DFT results

free-standing TiO2(001) (α-PbO2-type parent phase, Pbcn, No. 60, thickness of 5 cation layers) (Miller indices referred to a 4.5 × 5.5 × 4.9 Å cell, clean surface) was studied in one-shot HSE06 on r2SCAN+rVV10 orbitals and geometries (remark: not checked against measurements; these methods wrongly put other TiO2 phases below rutile), where its energy relative to bulk rutile (P42/mnm) equals 365.1 meV per cation and its total energy of the uncleaved crystal relative to that of bulk rutile (space group P42/mnm) equals -8.7 meV per cation.